At the r²SCAN+rVV10 level, RbNiBr3 (P63/mmc) shows a formation enthalpy of -1.2 eV atom⁻¹.